DFT results

compound, symmetry, case, theory, remark, result
Cu3Au-type Ir₃V (311), -, film 3.4 angstroms in thickness, HSE12s, doubtful: it includes the strain energy of another functional's geometry, surface energy σ 3.48 J m-2
Li₂CsBr₃, P4̄m2, "selenium replacing bromine (Se_Br) (4-fold site), 1 out of 24", DD-PBE0, -, calculated gap between the highest occupied and lowest unoccupied levels 3.570 eV; total magnetization of the cell 1 μB; maximum atom-resolved spin moment 0.520 μB
Sn₃Cd₂MgO₆, P1, "indium replacing cadmium (In_Cd) (site 1 of 2), 1 out of 4", r2SCAN+D3(BJ), -, substitutional energy 0.72 eV
MoW₆ (100), I4/mmm, film 7.9 angstroms in thickness, r2SCAN+SOC, doubtful: it includes the strain energy of another functional's geometry, surface energy σ 4.29 J m-2
α-cristobalite SiO2, P41212, "H substituting for O, 1 in 32", mBJ, -, total magnetization of the cell 1 μB; maximum atom-resolved spin moment 0.348 μB
Rb2NbBr2I4, C2/m, -, DFT (PBEsol), -, volume 36.8 Å³ per atom
Ge, P3̄m1, "substitutional palladium (Pd_Ge), 1 out of 36", vdW-DF-cx, doubtful: it includes the strain energy of another functional's geometry, substitutional energy 0.61 eV
WZn₂MgO₆, R3, "aluminum replacing zinc (Al_Zn) (3-fold site), 1 out of 8", optB86b-vdW, doubtful: it includes the strain energy of another functional's geometry, substitutional energy -2.83 eV
Cu5Sn, Cmmm, "(100) surface, 5.7 Å film", DFT (r2SCAN), -, surface energy σ 1.31 J m-2
WV₆Ge, Pm3̄, -, r2SCAN+rVV10, -, electronic density of states near the Fermi level (within about 0.4 eV) 0.847 states/eV per atom
AlZnY₂, Amm2, "neutral zinc antisite on the aluminum site (Zn_Al), pure-element reservoirs, 24-atom supercell", DFT (r2SCAN), -, E_f 0.24 eV
HfTa2Pt2S10, P-1, "As substituting for S (next to 1 Hf and 2 Ta), 1 in 20", rev-vdW-DF2, -, electronic density of states near the Fermi level (within about 0.4 eV) 0.288 states/eV per atom